Formula; Symmetry; Case; Theory; ESS − EV (filled surface states) [eV]; Azimuthally averaged tensile surface stress [N/m]
SrFe3O(PO4)3(10-1) slab; P21/m, monoclinic; SrO-terminated, with P beneath; r2SCAN+U; 0.69; 1.8